| crystal | symmetry | system | method | remark | total magnetic moment per atom [Bohr magnetons per atom] |
|---|---|---|---|---|---|
| GdPd₂P₂ | I4/mmm | using the GdNi₂P₂ cell parameters | PBEsol | - | 1.38 |
| Fe₅Al₆ | Immm | biaxially strained by +1% in the (010) plane | r2SCAN | - | 0.70 |
| Mn₃CdO₄ | R3̄m | - | HSE06 | - | 0.00 |
| Nb₂FeNi₉ | P4/mmm | using the Zr₂FeNi₉ cell parameters | r2SCAN | - | 0.40 |
| TiF₃Cl | Pm3̄m | - | PBEsol | doubtful: the run may have ended in a false, metastable or unconverged electronic or spin state | 0.00 |
| ReTe2Cl12 | P-1 | -2.4% uniaxial strain along [001] | rev-vdW-DF2 | - | 0.20 |
| CaCrCl6 | R-3 | - | r2SCAN | - | 0.25 |
| KOsOCl₄ | C2/m | - | MVS | doubtful: the k-mesh, or the interpolation on it, may be too coarse | 0.14 |
| SrCuTeO₆ | P3̄1m | - | BEEF-vdW | - | 0.05 |
| Fe₂BiSbO₈ | Immm | - | r2SCAN | - | 0.00 |
| La₂FeCoO₆ | R3̄ | - | LDA+U | - | 0.50 |
| ZrMn₆AlIn₃Sn₂ | P6̄m2 | AFM stacking of FM (0001) layers | MS-PBEl | - | 0.00 |
| V₈Ru₃Pd | P4/mmm | - | BLYP | - | 0.01 |
| Fe3Ru4Si | I4/mmm | - | HSE06 | - | 0.00 |
| FeTi2Ga2 | P4/mbm | - | LDA | - | 0.15 |
| Ag₂AlFeCl₆I₂ | P1 | ferromagnetic | LDA | - | 0.42 |
| Mo₃Co₃Cu | R3m | - | r2SCAN | - | 0.67 |
| CrNi₃ | Pmmm | +1.5% (001) biaxial strain, out-of-plane dimension fixed | r2SCAN | - | 0.93 |
| NiO | I4/m | on the lattice of ZnO | PBEsol | - | 0.97 |
| Sr2FeTaO6 | P4/mmm | +3% biaxial strain in the (001) plane, other dimensions held | PBEsol | - | 0.41 |
| Nb₅Mo₄Fe | P4/mmm | - | PBEsol | - | 0.08 |
| MnCo₃Pd₂Ni₂ | P4̄m2 | - | LDA | - | 1.26 |
| PrRhSi | P4/nmm | using the PrCoSi cell parameters | PBEsol+U | - | 0.73 |
| W₂Fe₃As | P6₃/mmc | using the W₂Fe₃P cell parameters | PBEsol | - | 0.33 |
| BaLaFeSnO₆ | Pc | AFM stacking of FM (001) layers | AM05+U | - | 0.00 |
| MnHg₃Se₄ | P4̄3m | +1% (111) biaxial strain, out-of-plane dimension fixed | r2SCAN+rVV10 | - | 0.62 |
| U2SbN2 | P-3m1 | - | PBEsol+SOC | - | 0.45 |
| C₄H₁₂Cl₂CuN₂₀ | P4nc | - | r2SCAN-L | - | 0.03 |
| Ba₂UMnS₆ | Fm3̄m | ε = +1.5% along [110], all other strain components zero | PBEsol | - | 0.50 |
| AuCuFe₂O₄ | P6̄m2 | - | HSE06 | - | 1.25 |
| Mn5Cu | Cmmm | - | PBEsol | - | 0.00 |
| HfCrIr₆ | P4/mmm | using the HfCrPt₆ cell parameters | PBEsol | - | 0.07 |